Calculated properties

We ran PBEsol on trigonal Ti₃Nb₃Al₂C₄ (P3m1, No. 156) and found that its mean density of states in a window of roughly ±0.4 eV centred on E_F is 0.354 states/eV per atom. We ran r2SCAN on Sb_Ge (2-fold site) in orthorhombic ordered Sn₀.₅Si₁.₅GeC (Pmm2, No. 25) (at a (001) biaxial strain of +3% (ordered structure's axes), site fraction 1/8) and found that its mean density of states in a window of roughly ±0.4 eV centred on E_F is 0.207 states/eV per atom.